Computed values

[r²SCAN+rVV10] YIr2 (111) deposited on HgIn (01-12): W_sep = 2.88 J/m^2, shortest nearest-neighbor distance across the interface = 2.64 angstrom, contact potential difference V_CPD = -0.503 eV
[r²SCAN+rVV10] hexagonal BN (0001) deposited on CdTe (110): W_sep = 0.209 J/m^2, shortest nearest-neighbor distance across the interface = 3.57 angstrom, interface dipole potential step ΔV = -0.163 eV
[r²SCAN+rVV10] Fm-3m NaBr(100) on Pnma Sb2S3(100): W_sep = 0.191 J/m^2, shortest nearest-neighbor distance across the interface = 3.18 angstrom, interface dipole potential step ΔV = 0.0838 eV
[r²SCAN+rVV10] Ia-3 In2O3(110) on Fm-3m Na2Te(110): W_sep = 1.14 J/m^2, shortest nearest-neighbor distance across the interface = 2.24 angstrom, interface dipole potential step ΔV = 0.265 eV
[r²SCAN+rVV10] NaBr (100) deposited on monoclinic Al2O3 (100): W_sep = 0.272 J/m^2, shortest nearest-neighbor distance across the interface = 3.07 angstrom, interface dipole potential step ΔV = -0.107 eV
[r²SCAN+rVV10] F-43m ZnTe(110) on Fm-3m GeTe(100), fit 3: W_sep = 0.398 J/m^2, shortest nearest-neighbor distance across the interface = 2.71 angstrom, interface dipole potential step ΔV = 0.342 eV
[r²SCAN+rVV10] tetragonal MoO2 (101) deposited on CaI2 (0001) (remark: this method failed a lab check: work of separation): W_sep = 0.312 J/m^2
[r²SCAN+rVV10] ZrSiO4 (100) deposited on CaF2 (111): W_sep = 0.972 J/m^2, shortest nearest-neighbor distance across the interface = 2.06 angstrom, interface dipole potential step ΔV = 0.822 eV
[r²SCAN+rVV10] CaMoO4 (001) deposited on Lu2O3 (100): W_sep = 1.44 J/m^2, shortest nearest-neighbor distance across the interface = 2.12 angstrom, interface dipole potential step ΔV = -0.0785 eV
[r²SCAN+rVV10] TiW (110) [bcc (110)] deposited on ZnF2 (100) (remark: this method failed a lab check: work of separation): W_sep = 2.86 J/m^2
[r²SCAN+rVV10] HfB2 (0001) deposited on Pd3S (001), lattice match 3: W_sep = 4.52 J/m^2, shortest nearest-neighbor distance across the interface = 2.45 angstrom, contact potential difference V_CPD = -0.570 eV
[r²SCAN+rVV10] Zn2SnO4 (100) [spinel (110)] deposited on La2O2Te (103): W_sep = 1.42 J/m^2, shortest nearest-neighbor distance across the interface = 2.37 angstrom, interface dipole potential step ΔV = 0.462 eV
[r²SCAN+rVV10] Im-3m Nb(110) on P63mc Ru7B3(11-20): W_sep = 5.97 J/m^2, shortest nearest-neighbor distance across the interface = 2.41 angstrom, contact potential difference V_CPD = -0.0938 eV
[r²SCAN+rVV10] Au (110) deposited on BeTe (110) (remark: this method failed a lab check: work of separation): W_sep = 0.975 J/m^2
[r²SCAN+rVV10] R-3m RbNdO2(0001) on R-3m KLaO2(0001), fit 3: W_sep = 1.43 J/m^2, shortest nearest-neighbor distance across the interface = 2.89 angstrom, interface dipole potential step ΔV = -0.0645 eV
[r²SCAN+rVV10] hexagonal MoTe2 (0001) deposited on PtS (110), lattice match 3: W_sep = 0.464 J/m^2, shortest nearest-neighbor distance across the interface = 2.66 angstrom, interface dipole potential step ΔV = -0.861 eV
[r²SCAN+rVV10] RbCl (100) deposited on CaO (100), lattice match 2: W_sep = 0.269 J/m^2, shortest nearest-neighbor distance across the interface = 3.17 angstrom, interface dipole potential step ΔV = -0.400 eV
[r²SCAN+rVV10] SrS (100) deposited on SrTiO3 (110), lattice match 2: W_sep = 0.534 J/m^2, shortest nearest-neighbor distance across the interface = 2.41 angstrom, interface dipole potential step ΔV = -0.703 eV
[r²SCAN+rVV10] MgCl2 (0001) deposited on AgAlS2 (110): W_sep = 0.155 J/m^2, shortest nearest-neighbor distance across the interface = 3.40 angstrom, interface dipole potential step ΔV = -0.0430 eV
[r²SCAN+rVV10] Sc2C (0001) deposited on Be (0001), lattice match 2: W_sep = 3.53 J/m^2, shortest nearest-neighbor distance across the interface = 2.60 angstrom, contact potential difference V_CPD = -1.11 eV
[r²SCAN+rVV10] SrF2 (110) deposited on ZnGa2Te4 (001), lattice match 2: W_sep = 0.535 J/m^2, shortest nearest-neighbor distance across the interface = 1.90 angstrom, interface dipole potential step ΔV = -2.33 eV
[r²SCAN+rVV10] Fm-3m CaS(100) on Pbam PbZrO3(001): W_sep = 1.65 J/m^2, shortest nearest-neighbor distance across the interface = 2.46 angstrom, interface dipole potential step ΔV = 0.310 eV
[r²SCAN+rVV10] LiBr (110) deposited on BaAgSb (0001): W_sep = 0.272 J/m^2, shortest nearest-neighbor distance across the interface = 3.30 angstrom, interface dipole potential step ΔV = 0.332 eV
[r²SCAN+rVV10] F-43m AlP(110) on I-43d Bi4Ge3O12(110): W_sep = 1.47 J/m^2, shortest nearest-neighbor distance across the interface = 1.77 angstrom, interface dipole potential step ΔV = 0.358 eV
[r²SCAN+rVV10] CaSnF6 (01-12) deposited on cubic ZnS (110): W_sep = 0.469 J/m^2, shortest nearest-neighbor distance across the interface = 2.11 angstrom, interface dipole potential step ΔV = -0.767 eV
[r²SCAN+rVV10] MgF2 (110) deposited on Ta2O5 (100): W_sep = 0.914 J/m^2, shortest nearest-neighbor distance across the interface = 2.06 angstrom, interface dipole potential step ΔV = 0.238 eV
[r²SCAN+rVV10] ZnSiN2 (010) deposited on AlP (110): W_sep = 1.62 J/m^2, shortest nearest-neighbor distance across the interface = 1.83 angstrom, interface dipole potential step ΔV = -0.164 eV
[r²SCAN+rVV10] PtGeSe (010) deposited on BaCeO3 (010): W_sep = 0.584 J/m^2, shortest nearest-neighbor distance across the interface = 3.24 angstrom, interface dipole potential step ΔV = 1.71 eV
[r²SCAN+rVV10] Fm-3m SrF2(110) on R-3m SrCN2(01-12): W_sep = 1.10 J/m^2, shortest nearest-neighbor distance across the interface = 2.61 angstrom, interface dipole potential step ΔV = -1.31 eV
[r²SCAN+rVV10] LiF (100) deposited on NaScO2 (10-14): W_sep = 0.439 J/m^2, shortest nearest-neighbor distance across the interface = 2.03 angstrom, interface dipole potential step ΔV = -0.232 eV
[r²SCAN+rVV10] Pm-3m HoTl(110) on Fm-3m CoSi2(110): W_sep = 3.08 J/m^2, shortest nearest-neighbor distance across the interface = 2.82 angstrom, contact potential difference V_CPD = -1.24 eV
[r²SCAN+rVV10] KI (100) deposited on RbI (100), lattice match 2: W_sep = 0.147 J/m^2, shortest nearest-neighbor distance across the interface = 3.83 angstrom, interface dipole potential step ΔV = 0.170 eV